Computed values

- Ti2C (Fd-3m): optB88-vdW heat of formation -0.7 eV/atom